First-principles data

F1 La1 Te1 (No. 129); PET-MAD-S 1.6 (machine-learned potential); bulk modulus 71 GPa
Au2 In2 Mg1 Na1 (No. 164); PBEsol; bulk modulus 56 GPa
S3 Se1 Te1 Zn5 (No. 1); PBEsol; bulk modulus 69 GPa
Mg1 S5 Se1 Zn5 (No. 156); PET-MAD-S 1.6 (machine-learned potential); bulk modulus 69 GPa
Ag1 Mg2 Ni1 (No. 225); PBEsol; bulk modulus 84 GPa
Ca6 Mg2 O1 (No. 225); LDA; bulk modulus 33 GPa
CdPt5Sb (P4/mmm); PET-OMat-S (machine-learned potential); bulk modulus 168 GPa
Al3 Co2 Pd1 (No. 123); MACE-MPA-0 (machine-learned potential); bulk modulus 179 GPa